Calculated properties

Crystal	Symmetry	System	Functional	Remark	Result
NbSi₂	No. 180	carbon trapped by the niobium vacancy, C in 4-fold Si coordination	PBEsol on rescaled r2SCAN geometries	not checked against measurements	binding energy Eb between the vacancy and the C interstitial (zero-point vibrations omitted, positive if binding is favourable) 0.88 eV; trapping energy of interstitial carbon at the vacancy (positive if trapping is favourable, including r2SCAN zero-point energy) 0.87 eV
O at an interstitial site in amorphous In-Zn oxide (In:Zn = 1:5 at. ratio)	-	site that relaxes to a peroxide ion in charge state 0, with one O bonded to two In at 2.16 and 2.21 Å and the second O to two Zn at 1.97 and 2.00 Å, EF = E_CBM, μ referenced to ½O₂	r²SCAN	a learned potential made the glass; not checked against measurements, and a related check on crystals missed; a single hole may be bound too weakly; one site in one model; includes a lasting rearrangement of the glass; a lower form of another sort isn't counted	formation energy at charge -1 -0.15 eV
fluorinated In₂O₃(111) surface of the bixbyite phase at a F coverage of 3.4 nm⁻²	-	reaction In* + 3 F* + en(g) → In vacancy + InF3(en)(g) (en = ethylenediamine) at a top In atom (originally bonded to 3 O and 3 F), surface unit cell of 1.78 nm²	ωB97M-V//r2SCAN+rVV10	not checked against measurements	net reaction energy per atom removed 4.47 eV
a-SiO₂ surface at a coverage of 4.1 OH/nm²	-	band of the O-H stretch of weakly hydrogen-bonded OH bonded to Si (mixed with the O-H stretch of hydrogen-bonded OH bonded to Si; one mode per cell) at the reacting site before the step O-H* + O-Si(nPr)Cl2* → (O)2Si(nPr)Cl* + HCl (earlier: Si(nPr)Cl3 binds at O-H and loses Cl as HCl), 1.5 nm² supercell	r2SCAN+rVV10	one small patch, and a learned potential made the glass	d_avg of the bonds involved in the stretching mode 0.965 Å; Cartesian force constant of the bonded pair projected onto the bond axis 47.3 eV/Å²; H-bond length d(H···Cl) 2.32 Å
GaAl7N8	Cm	Au on Ga's site, an ordered alloy	r²SCAN	-	shortest Au–N bond length, q = -1 2.18 Å; gold displacement from the lattice site in the -1 charge state 0.17 Å; shortest Au–N bond length, q = -2 2.20 Å; gold displacement from the lattice site in the -2 charge state 0.25 Å
W2C	P-31m	F trapped at a vacancy of W, F next to 3 W and 1 C	r²SCAN	-	smallest ħω of the three localized F modes in a rigid host lattice 29 meV; intermediate ħω of the three localized F modes in a rigid host lattice 35 meV; highest vibrational mode energy ħω of F (host atoms fixed) 58 meV
cubic Y₂O₃	No. 206	Sc_Y, charge +1, spin 1/2, on the Y site with 6 O at a mean 2.28 Å, about C1 symmetry, nucleus: O with 4 Y at 2.23 to 2.35 Å, 2.98 Å from the atom with the most spin	HSE	-	local p-channel spin population (PAW-sphere projection) 0.025 electrons
ordered Ga₀.₇₅Al₀.₂₅P	No. 215	Ta_Al, ordered alloy, chemical potentials referenced to the elemental phases	HSE	a hybrid suits this metal reservoir poorly; not checked against measurements	formation energy (EF = Eg/2) 2.53 eV; equilibrium charge state for a mid-gap Fermi level 0.00 e; defect formation energy of the +2 charge state for EF at the valence band edge 1.17 eV; defect formation energy of the +1 charge state for EF at the valence band edge 1.57 eV; defect formation energy of the 0 charge state for EF at the valence band edge 2.53 eV